In1 Mg2 Sn1 (space group Cmmm) was studied in DFT-PBE (remark: doubtful: the k-mesh, or the interpolation on it, may be too coarse), where its density of states within about 0.4 eV of the Fermi level equals 0.388 states/eV per atom.
Ge6 Sc5 Ta5 (space group Pm) was studied in r2SCAN+SOC, where its density of states within about 0.4 eV of the Fermi level equals 0.567 states/eV per atom.
The neutral V_Se defect (site 1 of 2) in Se4 Te2 Ti3 (space group P-3m1) (36-atom cell) was studied in r2SCAN+D3(BJ)-ATM (remark: doubtful), where its density of states within about 0.4 eV of the Fermi level equals 0.498 states/eV per atom.
The neutral V_Si defect (next to 5 Si and 5 W) in Si6 Ta1 W2 (space group C2/m) (27-atom cell) was studied in rev-vdW-DF2, where its density of states within about 0.4 eV of the Fermi level equals 0.328 states/eV per atom.
Within AM05, Bi substituting for Si in Ni4GeSi (space group Pmn21) (1 in 4) is found to have a density of states within about 0.4 eV of the Fermi level of 0.506 states/eV per atom.
L12 AlCu3 (space group Pm-3m) was studied in DFT-PBEsol, where its density of states within about 0.4 eV of the Fermi level equals 0.299 states/eV per atom, its Drude plasma energy (mean over directions) equals 8.888 eV and its resistivity times mean free path, ρλ (mean over directions) equals 6.998 10⁻¹⁶ Ω m².
Mo4 Nb1 Ta2 (space group Fmm2) was studied in DFT-PBE, where its density of states within about 0.4 eV of the Fermi level equals 0.670 states/eV per atom.
The neutral V_Si defect (next to 4 Si) in C1 Si3 Sn2 (space group P3m1) (24-atom cell) was studied in LAK, where its density of states within about 0.4 eV of the Fermi level equals 0.253 states/eV per atom.